DFT results

AlCl3 on hydroxylated rutile SnO2(110) (4.7 terminal OH, 4.7 bridging OH per nm²) (non-dissociative adsorption, θ = 0.78 nm⁻²) was studied in r2SCAN+rVV10 (remark: not checked against measurements; depends on the slab's thickness; a bond of the surface opens), where its adsorption energy (against half a free Al2Cl6 molecule) equals -1.55 eV.

Within r2SCAN, a silicon-on-carbon antisite defect paired with an interstitial fluorine atom in 4H-silicon carbide (4H polytype, charge +1, Cs symmetry, local vibrational mode: the 2nd highest of 2, in a phonon gap) (remark: its lab check passed, but had no case like this) is found to have an isotope shift of the harmonic wavenumber (³⁰Si in place of ²⁸Si at the defect's Si) of -7.2 cm-1.

Within scalar-relativistic Hartree-Fock, an isolated system of one neutral zinc atom and one neutral bromine atom (collision: head-on, energy: CM frame, electronic state: lowest found) (remark: not checked against measurements) is found to have a distance of closest approach (at 1000 eV) of 0.588 Å and a distance of closest approach (at 3000 eV) of 0.4092 Å.

Hf on Ag's site at the intrinsic stacking fault on (111) in Ag (space group Fm-3m) (relative to its site in the bulk) was studied in r2SCAN (VASP) (remark: not checked against measurements), where its site energy (1.2 Å from the fault's middle, in hexagonal stacking) equals 0.027 eV, its site energy (3.6 Å from the fault's middle, in cubic stacking) equals 0.006 eV, its site energy (5.9 Å from the fault's middle, in cubic stacking) equals 0.009 eV and its site energy (10.7 Å from the fault's middle, in cubic stacking) equals 0.002 eV.

Within HISS, a near-interface Si vacancy at SiO2 on Si(001) (model 3) (4.8 Å from interface 2 into the Si, bonded to 4 Si atoms) (remark: one site in one model; a nearby site is lower; a lower state of another sort isn't counted; not converged with the cell's size; the same calculation in HSE06 missed its lab check) is found to have an effective correlation energy U (charge +1) of 0.40 eV.

Within scalar-relativistic MP2, an isolated system of one neutral arsenic atom and one neutral mercury atom (collision: head-on, energy: CM frame, electronic state: lowest found) (remark: not checked against measurements) is found to have a distance of closest approach (at 1000 eV) of 0.690 Å and a distance of closest approach (at 3000 eV) of 0.508 Å.

Within r2SCAN, Ge in bcc Mo at the Σ = 3 symmetric tilt boundary, GB plane (112), rotation axis [1-10] (solute at the Mo site with the most free volume, 1 atom per 0.73 nm²) (remark: this method missed its lab check) is found to have a segregation energy from a substitutional site in bulk Mo (negative if bound) of -0.10 eV.

Within harmonic transition-state theory on rev-vdW-DF2, the bond scission of adsorbed AlCl2 that gives AlCl* and Cl* on ruthenium (0001) (remark: this method missed its lab check on barriers) is found to have a log10 of the forward rate constant in s⁻¹ (200 °C) of 12.0, a log10 of the forward rate constant in s⁻¹ (300 °C) of 12.1, a log10 of the forward rate constant in s⁻¹ (400 °C) of 12.1 and a log10 of the backward rate constant in s⁻¹ (300 °C, per site at unit coverages) of 8.2.

An O atom (bonded to N, and to Hf of the surface) of intact adsorbed N2O on bare (-111) surface of monoclinic HfO2 (θ = 0.76 nm⁻²) was studied in r2SCAN ΔSCF on r2SCAN+rVV10 geometries (remark: its lab check passed, but had no case like this), where its initial-state part of the O 1s shift (relative to the substrate's own line) equals 3.80 eV.

the (110)_bcc//(111)_fcc Mo/Ir interphase boundary (intermixed interface with ~25% of atoms randomly swapped between its two planes, lowest-energy of 3 small models, bottom crystal first, 14:15 matched surface cells, up to 1.1% strain, close-packed rows mutually rotated by 11°) was studied in r2SCAN (remark: this method missed its lab check; the mixing is imposed, and needn't be stable), where its work of adhesion (between the lower Mo and the upper Ir, including the energy of unmixing) equals 5.59 J/m².

The reaction MoCl5 → MoCl4* + Cl* at a full inhibitor layer of trimethoxy(propyl)silane (bound by Si(nPr)(OMe)3 + H* → SiC5H13O2* + CH4O; 2.0 per nm²) on non-crystalline TiO2 with 4.1 surface OH groups per square nanometer (1.46 nm² surface unit cell, gas-phase pressure of 10 Pa) was studied in transition-state theory on HSE06-D3(BJ)//r2SCAN+rVV10 (remark: not checked against measurements; from a constrained structure, not a true saddle; one patch of a glass that a learned potential made; the product can fall back, so it assumes a further step that takes 1 s; the true top may be higher; with estimated vibrations), where its log10 of the net rate per site in s⁻¹, ignoring competing reactions (250 °C) equals 3.6, its log10 of the net rate per site in s⁻¹, ignoring competing reactions (400 °C) equals -0.2 and its log10 of the net rate per site in s⁻¹, ignoring competing reactions (550 °C) equals -2.7.

Within rev-vdW-DF2//r2SCAN+rVV10, hydroxylated monoclinic ZrO2(-111), with 4.5 bridging OH per nm², after adsorbing 6.0 HCl per nm² (1.33 nm² cell) (remark: a rebuilt layer, which a real surface needn't reach) is found to have a shift of the vacuum level from the unmodified surface (against the potential deep in the slab) of 1.54 eV.